Simulation summary

Rb$_{2}$GeBr$_{2}$I$_{2}$ [I4/mmm] / vdW-DF2 / mean electron effective mass: 0.21 m_e
Sn$_{3}$SiO$_{8}$ [C222] / mBJ / mean electron effective mass: 0.34 m_e